Calculations on the Ga vacancy paired with a Zr substitutional on Ga in β-Ga₂O₃ (Ga site of CN 4 (mean Ga–O 1.84 Å) plus Ga site of CN 6 (mean Ga–O 2.00 Å), net spin 1 μB at charge -1, 0 μB at charge -2, metastable at charges -1 and -2) with HISS (remark: one charge is never the lowest (negative U); such values missed their lab check) yield an emission FWHM at 0 K for electron capture in charge state -1 of 0.60 eV.
With DD-r²SCAN, we obtain for a native O interstitial paired with a P substitutional on Si in low quartz (SiO₂) (overall spin moment 1 μB when the defect charge is 0, 0 μB when it is -1, metastable arrangement when it is 0) (remark: such values missed their lab check) an emission FWHM at 0 K for electron capture in charge state 0 of 0.60 eV and a PL band width W(0 K) for hole capture by the -1 state of 0.62 eV.
With HSE06 hybrid DFT, we obtain for the Si vacancy paired with a P substitutional on Ge in zinc blende Si₀.₅Ge₀.₅ (F4̄3m, No. 216) (atomically ordered alloy, net magnetization 2 μB/cell (q = -1), 1 μB/cell (q = -2)) (remark: the spin is unsure; such values missed their lab check) a PL band width W(0 K) for hole capture by the -2 state of 0.11 eV.
With r2SCAN meta-GGA, we obtain for a Ti substitutional on Al in wurtzite AlN (P6₃mc, No. 186) (total magnetic moment 0 μB for q = +1 and 1 μB for q = 0) (remark: such values missed their lab check) an emission FWHM at 0 K for electron capture in charge state +1 of 0.59 eV and a PL band width W(0 K) for hole capture by the 0 state of 0.59 eV.